First-principles data

Within r²SCAN+rVV10//rev-vdW-DF2, TiI4 adsorbed on Al-terminated Al3Ti(110) precovered with 5.7 C2H5 per nm² (1.4 nm² cell) (remark: the same calculation in rev-vdW-DF2 missed its lab check on clean surfaces) is found to have a surface binding energy of the adsorbate, E_b (negative if bound) of -0.50 eV.

Niobium replacing gallium in hexagonal GaN (charge state +1, 1 unpaired electron, free-carrier scattering neglected, defect concentration 1 × 10²⁰ cm⁻³, T = 300 K, RTA) was studied in PBEsol (partly with r²SCAN force constants) + T-matrix and Boltzmann transport (remark: the same calculation in r2SCAN missed its lab check on dopants that give free carriers; the defect's scattering is probably a little low; leaves out scattering by the defect's spin or reorientation; from a small supercell, whose images affect the defect strongly; sensitive to a small gap between the defect's levels), where its phonon frequency f_50 at 50% of the accumulated κ_ph equals 3.2 THz and its mean free path below which phonons carry 50% of the heat equals 190 nm.

A Ga atom (bonded to 4 O; 2.41 Å from the defect) at interstitial H (charge +1; as a hydroxyl; nearest metals Ga at 2.2 Å, Ga at 2.4 Å, Ga at 2.6 Å, Ga at 3.1 Å and Zn at 3.3 Å) in a-Ga-Zn-O (cation ratio Ga:Zn = 2:1) was studied in HSE06 on r²SCAN geometries (remark: such values missed their lab check; a learned potential made the glass), where its gallium-71 quadrupolar coupling C_Q equals -15.3 MHz.

Within r²SCAN, an O atom (bonded to 2 Ga and 2 Zn; 2.62 Å from the defect) at interstitial H (charge -1; as a hydroxyl; nearest metals Zn at 2.4 Å, Ga at 2.4 Å, Zn at 2.4 Å, Zn at 2.6 Å and Ga at 3.2 Å) in a-Ga-Zn-O (cation ratio Ga:Zn = 1:1) (remark: not checked against measurements; a learned potential made the glass; metals trap two of the electrons; includes a lasting rearrangement of the glass; without the cell's charged background, about 0.2 eV higher per unit of positive charge; with the core hole its sign may differ) is found to have an initial-state chemical shift of the O 1s binding energy from its mean in the defect-free film of -0.39 eV and an initial-state O 1s core-level binding energy shift relative to the same atom in the defect-free structure of -1.02 eV.

Within r²SCAN, an O atom (neighbours In at 2.08 Å (which has 5 O), In at 2.12 Å (3 O), In at 2.15 Å (6 O); 2.79 Å from the defect) at an O vacancy (charge 0; the missing O was bonded to 3 In; nearest metals In at 1.8 Å, In at 2.0 Å, In at 2.6 Å, In at 3.5 Å and In at 3.8 Å) in amorphous In2O3 (remark: such values missed their lab check; a learned potential made the glass; the structure isn't a minimum in HSE06) is found to have a ¹⁷O quadrupolar coupling constant C_Q of 4.90 MHz and a quadrupolar asymmetry of 0.29.

Within ωB97M-V//ωB97X-D3(BJ), the gas-phase dissociative electron attachment e⁻ + Mn(iPr-amd)2 → Mn(iPr-amd)⁻ + iPr-amd (iPr-amd: N,N'-diisopropylacetamidinato) (remark: not checked against measurements) is found to have a thermochemical reaction threshold ΔE(0 K) of 3.73 eV.

2H-MoS2 (P63/mmc) with Hf on 4.17% of the Mo sites (7.7×10²⁰ cm⁻³) (bulk layered crystal, periodic array of neutral dopants, at the undoped r2SCAN+rVV10 lattice, no spin-orbit coupling) was studied in r²SCAN on r²SCAN+rVV10 geometries (remark: not checked against measurements; its carriers just fill a band of the ordered array, and might be free in a random alloy), where its ΔE_V on doping (host-core aligned) equals 0.117 eV, its unfolded spectral weight of the valence band maximum equals 88 %, its Hf character at the top of the valence band equals 2.5 %, its change in CBM energy due to doping, with the host atom cores as reference equals 0.042 eV, its Bloch character retained by the conduction band edge equals 94 % and its CBM weight on Hf equals 0.3 %.

Migration of the sulfur interstitial in cuprite (Cu2O) (path: the lowest for long-range travel, charge 0) was studied in GGA-PBEsol (remark: a rival form or path lies close; an unconfirmed saddle; depends on the cell's size; not checked against measurements), where its ΔV_m (> 0 if the migration barrier rises under compression) equals -12.0 Å3.

An O atom (bonded to 2 In and 1 Ga; 2.82 Å from the defect) at interstitial H (charge -1; as a hydroxyl; nearest metals Ga at 2.4 Å, In at 2.7 Å, In at 2.7 Å, In at 2.9 Å and In at 3.1 Å) in a-In–Ga–Zn–O with cation ratio In:Ga:Zn = 4:1:1 was studied in LAK on r²SCAN geometries (remark: such values missed their lab check; a learned potential made the glass; metals trap two of the electrons, and in HSE06 such forms are almost never as stable as charge +1; includes a lasting rearrangement of the glass), where its ¹⁷O quadrupolar coupling constant C_Q equals 4.76 MHz.

Within r²SCAN, a Zn atom (neighbours O at 1.94, 1.96, 2.00 and 2.09 Å; nearest metal Ga at 2.86 Å; 4.67 Å from the defect) at an O vacancy with one H 2.4 Å away (charge 0; as H on metal; the missing O was bonded to 1 Ga and 3 Zn; the metals nearest to the vacant site are Ga at 1.7 Å, Zn at 2.1 Å, Zn at 2.1 Å, Zn at 2.5 Å and Ga at 3.2 Å) in a-Ga-Zn-O (cation ratio Ga:Zn = 1:5) (remark: a learned potential made the glass; this form is never the stable one in HSE06) is found to have a spin-up minus spin-down s-electron count in the atomic PAW sphere of 0.001 electrons, a p component of the local spin magnetization in the PAW sphere of 0.001 electrons and a n_d↑ − n_d↓ in the atom's PAW sphere of 0.002 electrons.

Within GGA-PBEsol, diffusion of the pair of substitutional Sn and a vacancy on Si sites along the (211) twin boundary in C11b MoSi2 (remark: not checked against measurements; may be too low, as the bulk's cell is small) is found to have a segregation energy referenced to the identical defect in bulk MoSi2 (negative values favor segregation) of -2.26 eV.

A loss peak (mostly the C-H stretch of CH bonded to two C and Hf) in the infrared difference spectrum (after less before, reacting groups only, field normal to the surface, 20 cm-1 line width) of the step O-Hf(C5H5)2Cl* + H2O → O-Hf(C5H5)2(OH)* + HCl (earlier: HfCp2Cl2 binds at O-H and loses Cl as HCl) on hydroxylated α-cristobalite SiO2(101) (single silanols, 4.9 OH/nm²) (1.6 nm² surface cell) was studied in r²SCAN+rVV10 (remark: not checked against measurements; the product may have lower forms), where its infrared (IR) absorption intensity lost per simulation cell, as for one line of the same height equals 2.0 km/mol.